First-principles data

CaSnF₆ (Fm-3m, No. 225), p-type carriers
functional: HSE06 + SOC
remark: The holes are so heavy that they may hop rather than move in bands, which the calculation assumes
thermopower at 600 K for a doping level of 1e+18 cm⁻³: 876 μV/K
thermopower at 600 K for a doping level of 1e+19 cm⁻³: 678 μV/K
thermopower at 600 K for a doping level of 1e+20 cm⁻³: 480 μV/K
thermopower at 600 K for a doping level of 1e+21 cm⁻³: 280 μV/K

YbAuBi (P6₃mc, No. 186), p-type carriers
functional: r²SCAN + SOC
remark: The undoped crystal's own electrons and holes change the coefficient by 10 μV/K or more up to 10²¹ per cm³ at 300 K, up to 10²¹ at 600 K and up to 10²¹ at 900 K, and the second set's often at heavier doping and lower temperature too. Those values, of which some even have their sign reversed, hang on the overlap, and on giving electrons and holes the same relaxation time. r2SCAN can close a real gap
thermopower at 600 K for a doping level of 1e+18 cm⁻³: -105 μV/K
thermopower at 600 K for a doping level of 1e+19 cm⁻³: -106 μV/K
thermopower at 600 K for a doping level of 1e+20 cm⁻³: -107 μV/K
thermopower at 600 K for a doping level of 1e+21 cm⁻³: -117 μV/K